DFT-PBE run on (110) B1 zinc oxide surface, film 6.1 angstroms in thickness finished: IP = 5.25 eV [experiment: ZnO (P63mc): ionisation energy = 7.82 eV (photoemission threshold)]
DFT-PBEsol run on (010) ordered Sr0.25Ca0.75O surface in C2/m, film 5.2 angstroms in thickness finished: surface energy = 1.61 J/m^2
DFT-PBE run on (110) rock-salt calcium oxide surface, film 3.4 angstroms in thickness finished: IP = 3.84 eV
DFT (LDA) run on TaTi3C4 in C2/m finished: density of states N(E) averaged over approximately E_F ± 0.4 eV = 0.234 states/eV per atom
AM05 run on BiMnO3 in R3c finished: density of states N(E) averaged over approximately E_F ± 0.4 eV = 0.172 states/eV per atom, degree of spin polarisation around E_F = 59.56 %, highest spin magnetic moment among all atomic sites = 3.628 Bohr magnetons [experiment: BiMnO3 (monoclinic perovskite, C2): ordered moment = 3.2 μB (for Mn, 20 K, neutron powder diffraction)]
rev-vdW-DF2 run on MoTaTe4 in P-6m2, V(Te)[0] (next to 3 Mo), 24-atom supercell finished: average outward displacement of the defect's nearest neighbors = -0.052 Å, largest displacement magnitude among host-lattice atoms = 0.088 Å
rev-vdW-DF2 run on ordered FeS0.5Se0.5 in P4mm, atomically thin sheet, 3-layer (remark: doubtful) finished: workfunction = 4.57 eV
DFT-r2SCAN run on SiTiN2 in R-3m, W(Ti), 1 out of 7 (remark: doubtful: it includes the strain energy of another functional's geometry) finished: substitution energy = 3.18 eV